Computed values

carbon (C) in Fd-3m, no. 227, palladium substitutional (Pd_C), charge -2, spin 1, about C3v symmetry, nucleus: C with 4 C at 1.49 to 1.57 Å, 2.56 Å from the atom with the most spin, mean of 6 alike by DD-PBE0 on HSE06 geometries -> ¹³C Fermi contact term a -5.53 MHz, ¹³C anisotropic hyperfine parameter b (A∥ = a + 2b) -0.45 MHz, ∫(ρ↑ − ρ↓) dV over the atom's Voronoi cell 0.011 electrons
4H-silicon carbide, pair made of phosphorus incorporated on the carbon sublattice and magnesium incorporated on the silicon sublattice (P_C–Mg_Si), 4H polytype, charge +1, spin 1, on the quasi-cubic site of C and the quasi-cubic site of Si, about Cs symmetry, nucleus: C with 4 Si at 1.87 to 1.90 Å, 2.84 Å from the atom with the most spin, mean of 2 alike by DD-PBE0 on HSE06 geometries -> ¹³C Fermi contact term a 5.93 MHz, ¹³C anisotropic hyperfine parameter b (A∥ = a + 2b) 4.39 MHz, ∫(ρ↑ − ρ↓) dV over the atom's Voronoi cell 0.077 electrons